DFT results

Calculations on Ni3Mn9O16 [P1] with r²SCAN+U yield a G-modulus of 55 GPa and a modulus of elasticity of 149 GPa.
Calculations on Mg2Pd3Ti2O12 [C2/m] with r²SCAN+U yield a G-modulus of 36 GPa and a modulus of elasticity of 97 GPa.
Calculations on cubic LaTbMgGa [F-43m, No. 216] with DFT-r2SCAN yield a G-modulus of 30 GPa and a modulus of elasticity of 75 GPa.
Calculations on orthorhombic Fe2F7 [Imma, No. 74] with r²SCAN+U yield a G-modulus of 21 GPa and a modulus of elasticity of 52 GPa.
With r²SCAN+U, we obtain for tetragonal Ac4NiMn3O12 [P4/mnc, No. 128] a G-modulus of 85 GPa and a modulus of elasticity of 218 GPa.
With DFT-r2SCAN, we obtain for trigonal Cr3ReO8 [P-3m1, No. 164] a G-modulus of 130 GPa and a modulus of elasticity of 316 GPa.
Calculations on monoclinic aluminum orthoborate (AlBO3) [C2/m, No. 12] with DFT-r2SCAN yield a G-modulus of 188 GPa and a modulus of elasticity of 453 GPa.
Calculations on tetragonal Ti7Co3Zn2C7 [P4/mmm, No. 123] with DFT-PBEsol yield a G-modulus of 141 GPa and a modulus of elasticity of 352 GPa.
Calculations on tetragonal VCrH4 [P4/mmm, No. 123] with DFT-r2SCAN yield a G-modulus of 85 GPa and a modulus of elasticity of 205 GPa.
In the lab, TaN (hexagonal) shows a Young's modulus of 590 GPa. Calculations on WC-type tantalum nitride with DFT-r2SCAN yield a G-modulus of 258 GPa and a modulus of elasticity of 625 GPa.
With r²SCAN+U, we obtain for V2MoO6 [P21/c] a G-modulus of 117 GPa and a modulus of elasticity of 302 GPa.
Calculations on SrZr2N2S2 [Immm] with DFT-r2SCAN yield a G-modulus of 40.5 GPa and a modulus of elasticity of 107 GPa.
Calculations on trigonal LiFe2Pd3Al6 [P-3m1, No. 164] with DFT-r2SCAN yield a G-modulus of 71 GPa and a modulus of elasticity of 181 GPa.
With DFT-r2SCAN, we obtain for monoclinic ZnGa2SnN4 [Pc, No. 7] a G-modulus of 90 GPa and a modulus of elasticity of 231 GPa.
Calculations on triclinic Li3Cr4O8 [P1, No. 1] with r²SCAN+U yield a G-modulus of 81 GPa and a modulus of elasticity of 202 GPa.
Calculations on monoclinic NaCaGd2Y3O5Br2Cl4 [Cm, No. 8] with DFT-r2SCAN yield a G-modulus of 19 GPa and a modulus of elasticity of 47 GPa.
With DFT-r2SCAN, we obtain for monoclinic Tl5Y3S12 [C2/m, No. 12] a G-modulus of 19 GPa and a modulus of elasticity of 49 GPa.
Calculations on orthorhombic AcRhO3 [Pnma, No. 62] with DFT-r2SCAN yield a G-modulus of 63 GPa and a modulus of elasticity of 170 GPa.
Calculations on tetragonal Al2SbAs [I-42d, No. 122] with DFT-r2SCAN yield a G-modulus of 38 GPa and a modulus of elasticity of 96 GPa.
Calculations on orthorhombic Rb3SeS2 [Immm, No. 71] with r²SCAN+rVV10 yield a G-modulus of 5 GPa and a modulus of elasticity of 13 GPa.
With DFT-r2SCAN, we obtain for tetragonal tristrontium silicate (Sr3SiO5) [P4/ncc, No. 130] a G-modulus of 51 GPa and a modulus of elasticity of 121 GPa.
With r²SCAN+rVV10, we obtain for tetragonal Sc4Ru2CdZn [P4/mmm, No. 123] a G-modulus of 47 GPa and a modulus of elasticity of 124 GPa.
Calculations on rhombohedral CrMoO3 [R3c, No. 161] with r²SCAN+U yield a G-modulus of 87 GPa and a modulus of elasticity of 231 GPa.
Calculations on tetragonal YFeGe [P4/nmm, No. 129] with DFT-r2SCAN yield a G-modulus of 59 GPa and a modulus of elasticity of 146 GPa.
With DFT-r2SCAN, we obtain for monoclinic ScOsO4 [P2/c, No. 13] a G-modulus of 82 GPa and a modulus of elasticity of 217 GPa.
With r²SCAN+U, we obtain for Fe2RuO6 [P42/mnm] a G-modulus of 79 GPa and a modulus of elasticity of 209 GPa.
With DFT-r2SCAN, we obtain for monoclinic ScIrO4 [P21/c, No. 14] a G-modulus of 74 GPa and a modulus of elasticity of 196 GPa.
Calculations on trigonal cuprous ferrite (CuFeO2) [P3m1, No. 156] with r²SCAN+U yield a G-modulus of 17 GPa and a modulus of elasticity of 49 GPa.
With DFT-r2SCAN, we obtain for orthorhombic NaNi4O8 [Cmcm, No. 63] a G-modulus of 36 GPa and a modulus of elasticity of 91 GPa.
Calculations on LiMnF3 [R3c] with r²SCAN+U yield a G-modulus of 32 GPa and a modulus of elasticity of 82 GPa.
Calculations on tetragonal Ba4Sb2Se [I-42d, No. 122] with r²SCAN+rVV10 yield a G-modulus of 18 GPa and a modulus of elasticity of 46 GPa.
With DFT-r2SCAN, we obtain for tetragonal Ta3Nb2Ir15 [P4/mmm, No. 123] a G-modulus of 228 GPa and a modulus of elasticity of 561 GPa.